Relaxed structures from a DFT study of Re on Zr's site in ZrO2 (P21/c)

They can include metastable forms, forms that only their symmetry keeps from distorting, and reference structures, such as a clean host or a free molecule. Many lattices were held, and may come from another functional. Learned potentials proposed many of the starting structures, and made any amorphous part.

A supercell with the defect (96 O, 1 Re and 47 Zr atoms, charge +3), relaxed in r2SCAN:
144
Lattice="-4.2917 -10.4497 -5.2508 4.2917 -10.4497 5.2508 -11.1685 5.2249 5.2802" pbc="T T T"
Zr -3.364 -10.237 -3.747
O -4.977 -9.14 -2.74
O -4.481 -11.797 -2.511
O -4.486 -6.583 -2.515
O -2.637 -14.774 -1.82
O -7.776 -9.602 -1.794
O -2.613 -9.538 -1.841
O -2.611 -4.308 -1.823
Zr -6.02 -10.614 -1.562
Zr -6.069 -5.452 -1.535
Zr -3.82 -13.278 -1.101
Zr -8.974 -8.068 -1.074
Zr -3.794 -8.05 -1.105
O -2.096 -17.388 -0.787
O -7.469 -12.255 -0.834
O -2.135 -12.144 -0.775
O -7.252 -6.97 -0.802
O -12.409 -6.939 -0.772
O -2.115 -6.905 -0.754
O -0.222 -19.621 -0.137
O -5.452 -14.394 -0.108
O -0.254 -14.396 -0.104
O -10.541 -9.218 -0.071
O -5.372 -9.166 -0.122
O -0.234 -9.167 -0.108
O -10.537 -3.965 -0.092
O -5.407 -3.965 -0.104
O -0.239 -3.949 -0.113
O -5.057 -11.72 0.092
O -10.063 -6.518 0.141
O -4.916 -6.488 0.11
O -3.095 -13.937 0.81
O -8.198 -8.743 0.815
O -3.051 -8.721 0.81
O -13.343 -3.516 0.804
O -8.195 -3.525 0.801
O -3.062 -3.526 0.833
Zr -1.306 -18.058 1.092
Zr -1.349 -12.842 1.121
Zr -11.642 -7.624 1.142
Zr -6.489 -7.639 1.101
Zr -1.341 -7.611 1.117
Zr -11.639 -2.386 1.133
Zr -6.518 -2.422 1.081
Zr -1.334 -2.402 1.104
Zr -6.471 -12.856 1.167
Zr -4.242 -15.462 1.538
Zr 0.909 -15.451 1.532
Zr -4.249 -10.222 1.53
Zr 0.903 -10.241 1.524
Zr -9.425 -5.012 1.541
Zr -4.266 -5.05 1.471
Zr 0.9 -4.994 1.52
Zr -4.202 0.248 1.514
Zr -9.388 -10.24 1.563
O -2.534 -16.573 1.821
O -7.679 -11.364 1.831
O -2.555 -11.343 1.847
O -7.674 -6.116 1.833
O -12.836 -6.128 1.864
O -2.555 -6.085 1.908
O -7.593 -0.887 1.876
O -2.544 -0.923 1.872
O -5.839 -14.331 2.521
O -0.674 -14.337 2.521
O -10.975 -9.108 2.547
O -5.816 -9.109 2.516
O -0.661 -9.105 2.513
O -10.969 -3.882 2.541
O -0.698 -3.893 2.527
O -5.795 1.283 2.529
O -5.745 -3.861 2.564
O -5.336 -6.556 2.744
O -5.358 -17.042 2.755
O -10.507 -11.784 2.765
O -5.343 -11.796 2.752
O -0.211 -11.788 2.775
O -10.496 -6.559 2.776
O -0.197 -6.565 2.761
O -10.477 -1.335 2.773
O -5.262 -1.534 2.935
O -3.5 -14.795 3.433
O -8.603 -14.75 3.404
O -8.626 -9.555 3.435
O -3.475 -9.527 3.427
O 1.689 -9.545 3.411
O -8.603 -4.3 3.419
O -3.576 -4.187 3.539
O -8.618 0.887 3.459
Zr -1.771 -10.658 3.746
Zr -6.958 -5.485 3.706
Zr -6.912 -15.906 3.762
Zr -12.073 -10.655 3.773
Zr -6.91 -10.656 3.757
Zr -1.694 -5.474 3.769
Zr -12.076 -5.441 3.768
Zr -12.064 -0.214 3.759
Zr -6.943 -0.211 3.786
Zr 0.495 -8.066 4.14
Zr -9.817 -13.271 4.163
Zr -4.687 -13.285 4.162
Zr 0.474 -13.282 4.163
Zr -9.85 -8.064 4.177
Zr -4.671 -8.047 4.161
Re -4.674 -2.865 4.162
Zr -9.836 -2.833 4.179
Zr -9.833 2.397 4.181
O -8.103 -12.156 4.479
O -2.967 -12.169 4.468
O 2.169 -12.147 4.485
O -8.129 -6.947 4.469
O -2.989 -6.871 4.498
O -8.117 -1.699 4.515
O -6.128 -3.849 5
O -1.089 -9.158 5.138
O -6.229 -9.168 5.152
O -10.917 -11.712 5.393
O -5.756 -11.718 5.397
O -0.643 -11.716 5.447
O -10.946 -6.501 5.409
O -0.611 -6.493 5.369
O -5.812 -6.44 5.378
O -5.706 -1.354 5.373
O -10.928 -1.272 5.411
O -10.929 3.95 5.389
O 1.264 -8.751 6.049
O -4.008 -3.429 5.977
O -9.056 -8.751 6.061
O -3.896 -8.73 6.067
O -9.021 -3.556 6.05
O -9.063 1.711 6.075
Zr -7.359 -7.628 6.376
Zr -2.184 -7.635 6.372
Zr -7.38 -2.368 6.406
Zr -5.09 -10.235 6.799
Zr -5.106 -5.059 6.829
O -8.549 -11.357 7.129
O -8.558 -6.151 7.123
O -3.385 -6.104 7.093
O -8.561 -0.9 7.123
O -6.668 -3.897 7.727
O -6.655 -9.108 7.781
O -6.191 -6.56 8.012
Zr -7.784 -5.449 9.006
